Simulation summary

Within DFT (PBEsol), the S adatom on the (111) surface of cubic Cu (No. 225) (surface: unreconstructed (557), step type: A, terrace width: 12.4 Å, step length per S: 7.6 Å, site: hcp hollow at step, coordination: 2 Cu (edge) + 1 Cu (terrace)) is found to have a z − z(unrelaxed step edge) of 1.54 Å, an in-plane offset Δx from the unrelaxed step edge in the step-down direction of -0.65 Å and a closest S-Cu contact of 2.18 Å.